According to HSE06 + SOC, hole transport in cubic ordered Mg<sub>0.25</sub>Zn<sub>0.75</sub>Se (P-43m, no. 215) has a Seebeck coefficient at 300 K and a carrier concentration of 1e+18 cm⁻³ of 518 μV/K, a Seebeck coefficient at 300 K and a carrier concentration of 1e+19 cm⁻³ of 322 μV/K, a Seebeck coefficient at 300 K and a carrier concentration of 1e+20 cm⁻³ of 146 μV/K and a Seebeck coefficient at 300 K and a carrier concentration of 1e+21 cm⁻³ of 48 μV/K.
According to HSE06, electrons as charge carriers in trigonal Tm<sub>2</sub>O<sub>2</sub>(CN<sub>2</sub>) (P-3m1, no. 164) has a Seebeck coefficient at 300 K and a carrier concentration of 1e+18 cm⁻³ of -447 μV/K, a Seebeck coefficient at 300 K and a carrier concentration of 1e+19 cm⁻³ of -254 μV/K, a Seebeck coefficient at 300 K and a carrier concentration of 1e+20 cm⁻³ of -95 μV/K and a Seebeck coefficient at 300 K and a carrier concentration of 1e+21 cm⁻³ of -20 μV/K.
At the HSE06 + SOC level, holes in Ba2BiScO5 (Cmc21) (remark: The holes are so heavy that they may hop rather than move in bands, which the calculation assumes) shows a Seebeck coefficient at 300 K and a carrier concentration of 1e+18 cm⁻³ of 756 μV/K, a Seebeck coefficient at 300 K and a carrier concentration of 1e+19 cm⁻³ of 558 μV/K, a Seebeck coefficient at 300 K and a carrier concentration of 1e+20 cm⁻³ of 360 μV/K and a Seebeck coefficient at 300 K and a carrier concentration of 1e+21 cm⁻³ of 169 μV/K.
At the HSE06 + SOC level, hole transport in orthorhombic InCl (Cmcm, no. 63) shows a Seebeck coefficient at 300 K and a carrier concentration of 1e+18 cm⁻³ of 453 μV/K, a Seebeck coefficient at 300 K and a carrier concentration of 1e+19 cm⁻³ of 260 μV/K, a Seebeck coefficient at 300 K and a carrier concentration of 1e+20 cm⁻³ of 98 μV/K and a Seebeck coefficient at 300 K and a carrier concentration of 1e+21 cm⁻³ of 13 μV/K.
According to r2SCAN + SOC, hole transport in orthorhombic La<sub>2</sub>Bi<sub>2</sub>Ti<sub>3</sub>O<sub>12</sub> (Fmm2, no. 42) has a Seebeck coefficient at 300 K and a carrier concentration of 1e+18 cm⁻³ of 699 μV/K, a Seebeck coefficient at 300 K and a carrier concentration of 1e+19 cm⁻³ of 501 μV/K, a Seebeck coefficient at 300 K and a carrier concentration of 1e+20 cm⁻³ of 309 μV/K and a Seebeck coefficient at 300 K and a carrier concentration of 1e+21 cm⁻³ of 154 μV/K.
According to r2SCAN + SOC, hole transport in monoclinic Bi<sub>3</sub>O<sub>4</sub>F (P2/c, no. 13) has a Seebeck coefficient at 300 K and a carrier concentration of 1e+18 cm⁻³ of 615 μV/K, a Seebeck coefficient at 300 K and a carrier concentration of 1e+19 cm⁻³ of 418 μV/K, a Seebeck coefficient at 300 K and a carrier concentration of 1e+20 cm⁻³ of 224 μV/K and a Seebeck coefficient at 300 K and a carrier concentration of 1e+21 cm⁻³ of 59 μV/K.
At the r2SCAN + SOC level, electrons as charge carriers in triclinic BaSc<sub>2</sub>(SeO<sub>3</sub>)<sub>4</sub> (P-1, no. 2) shows a Seebeck coefficient at 300 K and a carrier concentration of 1e+18 cm⁻³ of -690 μV/K, a Seebeck coefficient at 300 K and a carrier concentration of 1e+19 cm⁻³ of -492 μV/K, a Seebeck coefficient at 300 K and a carrier concentration of 1e+20 cm⁻³ of -298 μV/K and a Seebeck coefficient at 300 K and a carrier concentration of 1e+21 cm⁻³ of -118 μV/K.
According to r2SCAN + SOC, electrons as charge carriers in triclinic ordered Ba<sub>0.75</sub>Sr<sub>0.25</sub>MoO<sub>4</sub> (P1, no. 1) has a Seebeck coefficient at 300 K and a carrier concentration of 1e+18 cm⁻³ of -650 μV/K, a Seebeck coefficient at 300 K and a carrier concentration of 1e+19 cm⁻³ of -452 μV/K, a Seebeck coefficient at 300 K and a carrier concentration of 1e+20 cm⁻³ of -256 μV/K and a Seebeck coefficient at 300 K and a carrier concentration of 1e+21 cm⁻³ of -75 μV/K.
According to r2SCAN + SOC, electrons as charge carriers in tetragonal InAsS<sub>4</sub> (I-4, no. 82) has a Seebeck coefficient at 300 K and a carrier concentration of 1e+18 cm⁻³ of -474 μV/K, a Seebeck coefficient at 300 K and a carrier concentration of 1e+19 cm⁻³ of -279 μV/K, a Seebeck coefficient at 300 K and a carrier concentration of 1e+20 cm⁻³ of -110 μV/K and a Seebeck coefficient at 300 K and a carrier concentration of 1e+21 cm⁻³ of -29 μV/K.
According to r2SCAN + SOC, electrons as charge carriers in tetragonal RhIn<sub>3</sub> (P4<sub>2</sub>/mnm, no. 136) (remark: The undoped crystal's own electrons and holes change the coefficient by 10 μV/K or more up to 10²¹ per cm³ at 300 K, up to 10²¹ at 600 K and up to 10²¹ at 900 K, and the second set's often at heavier doping and lower temperature too. Those values, of which some even have their sign reversed, hang on the overlap, and on giving electrons and holes the same relaxation time. HSE06 gives these bands no gap) has a Seebeck coefficient at 300 K and a carrier concentration of 1e+18 cm⁻³ of -2 μV/K, a Seebeck coefficient at 300 K and a carrier concentration of 1e+19 cm⁻³ of -2 μV/K, a Seebeck coefficient at 300 K and a carrier concentration of 1e+20 cm⁻³ of -2 μV/K and a Seebeck coefficient at 300 K and a carrier concentration of 1e+21 cm⁻³ of 1 μV/K.
According to r2SCAN + SOC, hole transport in beta-Ca<sub>3</sub>N<sub>2</sub> (remark: The undoped crystal's own electrons and holes change the coefficient by 10 μV/K or more up to 10¹⁸ per cm³ at 900 K, and the second set's often at heavier doping and lower temperature too. Those values hang on the gap, and on giving electrons and holes the same relaxation time. r2SCAN usually makes a gap too narrow. HSE06 gives these bands a gap of 1.72 eV) has a Seebeck coefficient at 300 K and a carrier concentration of 1e+18 cm⁻³ of 745 μV/K, a Seebeck coefficient at 300 K and a carrier concentration of 1e+19 cm⁻³ of 547 μV/K, a Seebeck coefficient at 300 K and a carrier concentration of 1e+20 cm⁻³ of 350 μV/K and a Seebeck coefficient at 300 K and a carrier concentration of 1e+21 cm⁻³ of 162 μV/K.
According to r2SCAN + SOC, electrons in Ruddlesden-Popper Sr2SnO4 (I4/mmm) has a Seebeck coefficient at 300 K and a carrier concentration of 1e+18 cm⁻³ of -365 μV/K, a Seebeck coefficient at 300 K and a carrier concentration of 1e+19 cm⁻³ of -179 μV/K and a Seebeck coefficient at 300 K and a carrier concentration of 1e+20 cm⁻³ of -52 μV/K.
According to r2SCAN + SOC, hole transport in monoclinic Na<sub>2</sub>TiO<sub>3</sub> (C2/c, no. 15) has a Seebeck coefficient at 300 K and a carrier concentration of 1e+18 cm⁻³ of 658 μV/K, a Seebeck coefficient at 300 K and a carrier concentration of 1e+19 cm⁻³ of 461 μV/K, a Seebeck coefficient at 300 K and a carrier concentration of 1e+20 cm⁻³ of 277 μV/K and a Seebeck coefficient at 300 K and a carrier concentration of 1e+21 cm⁻³ of 145 μV/K.
At the HSE06 + SOC level, electrons as charge carriers in monoclinic Ca<sub>6</sub>Se<sub>5</sub>S (C2/m, no. 12) shows a Seebeck coefficient at 300 K and a carrier concentration of 1e+18 cm⁻³ of -488 μV/K, a Seebeck coefficient at 300 K and a carrier concentration of 1e+19 cm⁻³ of -293 μV/K, a Seebeck coefficient at 300 K and a carrier concentration of 1e+20 cm⁻³ of -120 μV/K and a Seebeck coefficient at 300 K and a carrier concentration of 1e+21 cm⁻³ of -28 μV/K.
At the r2SCAN + SOC level, electrons as charge carriers in orthorhombic KMgAsO<sub>4</sub>·6H<sub>2</sub>O (Pmn2<sub>1</sub>, no. 31) shows a Seebeck coefficient at 300 K and a carrier concentration of 1e+18 cm⁻³ of -410 μV/K, a Seebeck coefficient at 300 K and a carrier concentration of 1e+19 cm⁻³ of -218 μV/K and a Seebeck coefficient at 300 K and a carrier concentration of 1e+20 cm⁻³ of -71 μV/K.
At the HSE06 + SOC level, electrons as charge carriers in orthorhombic CaAgSb (Pnma, no. 62) shows a Seebeck coefficient at 300 K and a carrier concentration of 1e+18 cm⁻³ of -491 μV/K, a Seebeck coefficient at 300 K and a carrier concentration of 1e+19 cm⁻³ of -297 μV/K, a Seebeck coefficient at 300 K and a carrier concentration of 1e+20 cm⁻³ of -124 μV/K and a Seebeck coefficient at 300 K and a carrier concentration of 1e+21 cm⁻³ of -36 μV/K.
At the HSE06 + SOC level, electrons in Ba4YCuW2O12 (P4/mmm) shows a Seebeck coefficient at 300 K and a carrier concentration of 1e+18 cm⁻³ of -520 μV/K, a Seebeck coefficient at 300 K and a carrier concentration of 1e+19 cm⁻³ of -321 μV/K, a Seebeck coefficient at 300 K and a carrier concentration of 1e+20 cm⁻³ of -127 μV/K and a Seebeck coefficient at 300 K and a carrier concentration of 1e+21 cm⁻³ of -16 μV/K.
According to HSE06 + SOC, holes in Cu2O (Pn-3m) has a Seebeck coefficient at 300 K and a carrier concentration of 1e+18 cm⁻³ of 479 μV/K, a Seebeck coefficient at 300 K and a carrier concentration of 1e+19 cm⁻³ of 290 μV/K, a Seebeck coefficient at 300 K and a carrier concentration of 1e+20 cm⁻³ of 149 μV/K and a Seebeck coefficient at 300 K and a carrier concentration of 1e+21 cm⁻³ of 105 μV/K.
According to r2SCAN + SOC, electrons as charge carriers in triclinic Ca<sub>4</sub>MgAl<sub>2</sub>Si<sub>3</sub>O<sub>14</sub> (P1, no. 1) has a Seebeck coefficient at 300 K and a carrier concentration of 1e+18 cm⁻³ of -400 μV/K, a Seebeck coefficient at 300 K and a carrier concentration of 1e+19 cm⁻³ of -209 μV/K and a Seebeck coefficient at 300 K and a carrier concentration of 1e+20 cm⁻³ of -67 μV/K.
According to HSE06 + SOC, electrons in AgInTe2 (Pna21) has a Seebeck coefficient at 300 K and a carrier concentration of 1e+18 cm⁻³ of -190 μV/K and a Seebeck coefficient at 300 K and a carrier concentration of 1e+19 cm⁻³ of -62 μV/K.
According to r2SCAN + SOC, hole transport in trigonal ordered Cd<sub>0.2</sub>Zn<sub>0.8</sub>Te (P3m1, no. 156) has a Seebeck coefficient at 300 K and a carrier concentration of 1e+18 cm⁻³ of 340 μV/K, a Seebeck coefficient at 300 K and a carrier concentration of 1e+19 cm⁻³ of 148 μV/K and a Seebeck coefficient at 300 K and a carrier concentration of 1e+20 cm⁻³ of 53 μV/K.
According to HSE06 + SOC, hole transport in orthorhombic MoCr<sub>2</sub>Si<sub>6</sub> (C222, no. 21) has a Seebeck coefficient at 300 K and a carrier concentration of 1e+18 cm⁻³ of 537 μV/K, a Seebeck coefficient at 300 K and a carrier concentration of 1e+19 cm⁻³ of 340 μV/K, a Seebeck coefficient at 300 K and a carrier concentration of 1e+20 cm⁻³ of 159 μV/K and a Seebeck coefficient at 300 K and a carrier concentration of 1e+21 cm⁻³ of 59 μV/K.
At the HSE06 + SOC level, electrons as charge carriers in cubic CsNbN<sub>2</sub> (Fd-3m, no. 227) shows a Seebeck coefficient at 300 K and a carrier concentration of 1e+18 cm⁻³ of -443 μV/K, a Seebeck coefficient at 300 K and a carrier concentration of 1e+19 cm⁻³ of -249 μV/K, a Seebeck coefficient at 300 K and a carrier concentration of 1e+20 cm⁻³ of -92 μV/K and a Seebeck coefficient at 300 K and a carrier concentration of 1e+21 cm⁻³ of -34 μV/K.
At the HSE06 + SOC level, hole transport in tetragonal CuZn<sub>2</sub>GaTe<sub>4</sub> (I-42m, no. 121) shows a Seebeck coefficient at 300 K and a carrier concentration of 1e+18 cm⁻³ of 438 μV/K, a Seebeck coefficient at 300 K and a carrier concentration of 1e+19 cm⁻³ of 247 μV/K, a Seebeck coefficient at 300 K and a carrier concentration of 1e+20 cm⁻³ of 92 μV/K and a Seebeck coefficient at 300 K and a carrier concentration of 1e+21 cm⁻³ of 28 μV/K.
At the HSE06 + SOC level, electrons in Sr2InNbO6 (P21/c) shows a Seebeck coefficient at 300 K and a carrier concentration of 1e+18 cm⁻³ of -541 μV/K, a Seebeck coefficient at 300 K and a carrier concentration of 1e+19 cm⁻³ of -348 μV/K, a Seebeck coefficient at 300 K and a carrier concentration of 1e+20 cm⁻³ of -188 μV/K and a Seebeck coefficient at 300 K and a carrier concentration of 1e+21 cm⁻³ of -101 μV/K.
At the HSE06 + SOC level, electrons in K2ReH9 (P-62m) shows a Seebeck coefficient at 300 K and a carrier concentration of 1e+18 cm⁻³ of -767 μV/K, a Seebeck coefficient at 300 K and a carrier concentration of 1e+19 cm⁻³ of -569 μV/K, a Seebeck coefficient at 300 K and a carrier concentration of 1e+20 cm⁻³ of -370 μV/K and a Seebeck coefficient at 300 K and a carrier concentration of 1e+21 cm⁻³ of -168 μV/K.
At the r2SCAN + SOC level, hole transport in triclinic Ba<sub>2</sub>V<sub>2</sub>O<sub>7</sub> (P-1, no. 2) (remark: The holes are so heavy that they may hop rather than move in bands, which the calculation assumes) shows a Seebeck coefficient at 300 K and a carrier concentration of 1e+18 cm⁻³ of 727 μV/K, a Seebeck coefficient at 300 K and a carrier concentration of 1e+19 cm⁻³ of 528 μV/K, a Seebeck coefficient at 300 K and a carrier concentration of 1e+20 cm⁻³ of 330 μV/K and a Seebeck coefficient at 300 K and a carrier concentration of 1e+21 cm⁻³ of 130 μV/K.
According to r2SCAN + SOC, hole transport in triclinic Bi<sub>3</sub>TaO<sub>7</sub> (P-1, no. 2) has a Seebeck coefficient at 300 K and a carrier concentration of 1e+18 cm⁻³ of 566 μV/K, a Seebeck coefficient at 300 K and a carrier concentration of 1e+19 cm⁻³ of 372 μV/K, a Seebeck coefficient at 300 K and a carrier concentration of 1e+20 cm⁻³ of 205 μV/K and a Seebeck coefficient at 300 K and a carrier concentration of 1e+21 cm⁻³ of 75 μV/K.
At the HSE06 + SOC level, hole transport in trigonal SrMg<sub>2</sub>As<sub>2</sub> (P-3m1, no. 164) shows a Seebeck coefficient at 300 K and a carrier concentration of 1e+18 cm⁻³ of 475 μV/K, a Seebeck coefficient at 300 K and a carrier concentration of 1e+19 cm⁻³ of 281 μV/K, a Seebeck coefficient at 300 K and a carrier concentration of 1e+20 cm⁻³ of 114 μV/K and a Seebeck coefficient at 300 K and a carrier concentration of 1e+21 cm⁻³ of 41 μV/K.
At the HSE06 + SOC level, electrons as charge carriers in tetragonal TaSiAs (P4/nmm, no. 129) shows a Seebeck coefficient at 300 K and a carrier concentration of 1e+18 cm⁻³ of 7 μV/K, a Seebeck coefficient at 300 K and a carrier concentration of 1e+19 cm⁻³ of 7 μV/K, a Seebeck coefficient at 300 K and a carrier concentration of 1e+20 cm⁻³ of 6 μV/K and a Seebeck coefficient at 300 K and a carrier concentration of 1e+21 cm⁻³ of -17 μV/K.
At the HSE06 + SOC level, electrons as charge carriers in c-BN shows a Seebeck coefficient at 300 K and a carrier concentration of 1e+18 cm⁻³ of -473 μV/K, a Seebeck coefficient at 300 K and a carrier concentration of 1e+19 cm⁻³ of -278 μV/K, a Seebeck coefficient at 300 K and a carrier concentration of 1e+20 cm⁻³ of -109 μV/K and a Seebeck coefficient at 300 K and a carrier concentration of 1e+21 cm⁻³ of -26 μV/K.
According to r2SCAN + SOC, hole transport in half-Heusler TiRhSb (remark: The undoped crystal's own electrons and holes change the coefficient by 10 μV/K or more up to 10¹⁹ per cm³ at 900 K, and the second set's often at heavier doping and lower temperature too. Those values hang on the gap, and on giving electrons and holes the same relaxation time) has a Seebeck coefficient at 300 K and a carrier concentration of 1e+18 cm⁻³ of 590 μV/K, a Seebeck coefficient at 300 K and a carrier concentration of 1e+19 cm⁻³ of 394 μV/K, a Seebeck coefficient at 300 K and a carrier concentration of 1e+20 cm⁻³ of 209 μV/K and a Seebeck coefficient at 300 K and a carrier concentration of 1e+21 cm⁻³ of 79 μV/K.